Computed values

DFT-HSE06 run on CdAgSeF (P4/nmm) finished: average DOS within approximately ±0.2 eV of the Fermi level = 0.078 states/eV per atom
DFT-r2SCAN run on Na3Li3TePo2 (Imm2), +0.75% uniaxial strain along [001] finished: V/N = 30 A^3/atom
DFT-PBEsol run on NiSrSi2 (R3m) (remark: without LO-TO splitting) finished: highest phonon wavenumber at q = 0 (without LO–TO splitting) = 357 cm-1
DFT-PBEsol run on Cd2GeSiAs3P (P1) finished: bulk modulus = 67 GPa